Computed values

Within MEAM (force field), tetragonal MnFe$_{4}$Ni$_{5}$ in P4/m (remark: without LO-TO splitting) is found to have a highest optical phonon frequency at Γ of 270 cm-1.

Within DFT (PBEsol), the (001) surface of RhCo3Ni2Al6 in C2/m (18.3 Å film) is found to have a magnetization M of 0.03 μ_B/atom.